With LAK on r2SCAN geometries, we obtain for a Ga atom (bonded to 4 O; 2.89 Å from the defect) at interstitial H (charge -1; as H on metal; nearest metals Ga at 1.6 Å, Zn at 1.8 Å, Ga at 2.9 Å, Ga at 3.2 Å and Zn at 3.2 Å) in amorphous gallium zinc oxide with an atomic Ga:Zn ratio of 2:1 (remark: such values missed their lab check; a learned potential made the glass; usually not the lowest form at this charge; includes a lasting rearrangement of the glass) a gallium-71 quadrupolar coupling C_Q of -26.9 MHz.